Calculated properties

DFT (r2SCAN) gives tetragonal Au$_{2}$AgSc$_{2}$ in No. 127 a CIE 1976 lightness of 76, an a* (CIELAB colour) of 2, a yellowness (b*) of 2 and a CIELAB chroma C* of 3.

r²SCAN+rVV10 gives tetragonal Bi$_{2}$PdLa in No. 129 a CIE 1976 lightness of 74, an a* (CIELAB colour) of 1, a yellowness (b*) of 2 and a CIELAB chroma C* of 2.

DFT (r2SCAN) gives monoclinic Rh$_{2}$GeP in No. 14 a CIE 1976 lightness of 77, an a* (CIELAB colour) of -1, a yellowness (b*) of 3 and a CIELAB chroma C* of 3.

DFT (r2SCAN) gives orthorhombic AgCaSi$_{2}$ in No. 63 a CIE 1976 lightness of 70, an a* (CIELAB colour) of 1, a yellowness (b*) of -1 and a CIELAB chroma C* of 1.

DFT (r2SCAN) gives tetragonal SnGaAu$_{5}$ in No. 123 a CIE 1976 lightness of 91, an a* (CIELAB colour) of -2, a yellowness (b*) of 10 and a CIELAB chroma C* of 10.

DFT (r2SCAN) gives orthorhombic RhLa$_{2}$B$_{10}$ in No. 55 a CIE 1976 lightness of 69, an a* (CIELAB colour) of 2, a yellowness (b*) of 4 and a CIELAB chroma C* of 5.

DFT (r2SCAN) predicts that Sc6GaAs2S3 in C2/m has a CIE 1976 lightness of 68, an a* (CIELAB colour) of 0.00, a yellowness (b*) of 7 and a CIELAB chroma C* of 7.

DFT (r2SCAN) predicts that cubic ScCu$_{6}$O$_{8}$ in No. 225 has a CIE 1976 lightness of 52, an a* (CIELAB colour) of -3, a yellowness (b*) of -2 and a CIELAB chroma C* of 4.

r²SCAN+rVV10 gives rhombohedral Sn$_{3}$Y$_{8}$AsTe$_{4}$ in No. 166 a CIE 1976 lightness of 67, an a* (CIELAB colour) of -1, a yellowness (b*) of 3 and a CIELAB chroma C* of 3.

DFT (r2SCAN) gives hexagonal GaIrTa in No. 187 a CIE 1976 lightness of 75, an a* (CIELAB colour) of -2, a yellowness (b*) of -9 and a CIELAB chroma C* of 9.

DFT (r2SCAN) gives monoclinic Zn$_{2}$Cu$_{2}$PtNi$_{2}$ in No. 12 a CIE 1976 lightness of 83, an a* (CIELAB colour) of 0.00, a yellowness (b*) of 3 and a CIELAB chroma C* of 3.

DFT (r2SCAN) predicts that ScPd12Sn3 in P4/mmm has a CIE 1976 lightness of 84, an a* (CIELAB colour) of -2, a yellowness (b*) of 3 and a CIELAB chroma C* of 3.